rev-vdW-DF2 gives H adatom on Rh(111) precovered with 4.0 N atoms per nm² (slab cell with a surface area of 1.01 nm²) (remark: this method missed its lab check on clean surfaces) an E_form (ref. H2(g)) of -0.37 eV and a ΔΔE_ads vs. clean surface (positive = weaker binding) of 0.15 eV. optB88-vdW//rev-vdW-DF2 predicts that BO adsorbed on Al/Sc-terminated Al3Sc(111) (remark: the same calculation in rev-vdW-DF2 missed its lab check) has a ΔE_f (vs. BH3(g), H2O(g), H2(g)) of -1.71 eV. rev-vdW-DF2 gives CH3CHCH3 adsorbed on the Ni/Si termination of NiSi(111) (remark: this method missed its lab check) a ΔE_f [CH4(g)/H2(g) reference] of 0.72 eV. DFT (r2SCAN) gives interstitial Cl in amorphous In-Ga-Zn oxide (In:Ga:Zn = 2:1:2) (at a site where it rests at charge -1 as a chloride ion, with Cl bonded to Zn at 2.62 Å, In at 2.62 Å, Zn at 2.83 Å, Zn at 2.83 Å, Fermi level at the conduction band minimum, against ½Cl2) (remark: a learned potential made the glass; not checked against measurements; one site in one model) a formation energy at charge -1 of -0.19 eV. r2SCAN+rVV10//rev-vdW-DF2 predicts that adsorbed CH3N on Si-terminated CoSi2(111) (remark: the same calculation in rev-vdW-DF2 missed its lab check) has a ΔE_f (vs. CH4(g), NH3(g), H2(g)) of 1.20 eV. r2SCAN+rVV10//rev-vdW-DF2 gives AlFI on Al-terminated γ-TiAl(110) (remark: the same calculation in rev-vdW-DF2 missed its lab check; the slab's lower magnetic state isn't used) a reaction energy to form it from solid aluminum and gaseous HF, HI and H2 of -4.00 eV. DFT (r2SCAN) gives one N atom replacing one O atom in amorphous In-Zn oxide (In:Zn atomic ratio 1:2) (on O site, pre-defect bond distances to Zn/In/In = 1.88/2.03/2.05 Å, E_C − E_F = 0, w.r.t. ½N2 and ½O2) (remark: a learned potential made the glass; not checked against measurements, and a related check on crystals missed; one site in one model) a formation energy at charge +1 of 5.27 eV and a formation energy at charge -1 of 4.07 eV. DD-PBE0 gives one N atom replacing one O atom in amorphous In-Ga oxide (In:Ga atomic ratio 3:1) (O site originally coordinated by Ga (1.93 Å) and three In (2.14, 2.16, 2.27 Å), E_F at the CBM, referenced to ½N2 and ½O2) (remark: a learned potential made the glass; not checked against measurements, and a related check on crystals missed; a single hole may be bound too weakly; one site in one model) a formation energy at charge 0 of 4.76 eV. DFT (r2SCAN) predicts that F on O's site in amorphous In-Ga-Zn oxide (In:Ga:Zn = 1:3:2) (at an O site originally bonded to Ga at 1.82 Å, Zn at 1.99 Å, Zn at 2.00 Å, Zn at 2.02 Å, Fermi level at the conduction band minimum, against ½F2 and ½O2) (remark: a learned potential made the glass; not checked against measurements; one site in one model) has a formation energy at charge +1 of -0.88 eV and a formation energy at charge -1 of 0.27 eV. DFT (r2SCAN) gives F_O in low-density a-InGaZnO4 (5.24 g/cm³) (original site bonds O–Ga 1.83 Å, O–Zn 1.98 Å, O–In 2.05 Å, E_F = E_CBM, chemical potentials from ½F2 and ½O2) (remark: a learned potential made the glass; not checked against measurements; one site in one model; includes a lasting rearrangement of the glass) a formation energy at charge -1 of -0.22 eV. DFT (r2SCAN) gives an O vacancy near the interface of amorphous HfO2 on amorphous In3GaZn2O8 (1.2 Å into the amorphous HfO2 from interface 2, at a site bonded to 3 Hf, Fermi level at the VBM of amorphous In3GaZn2O8, against O2 molecules) (remark: one site in one model; the defect moves or rebonds away from this site; a lower structure may be missing; not checked against measurements) a formation energy of the defect with charge q = +2 of -0.60 eV. r2SCAN+rVV10//rev-vdW-DF2 predicts that CH2NCH2 adsorbed on the Al/Co termination of CoAl(110) (remark: the same calculation in rev-vdW-DF2 missed its lab check; the slab's lower magnetic state isn't used) has a ΔE_f (vs. CH4(g), NH3(g), H2(g)) of 1.99 eV.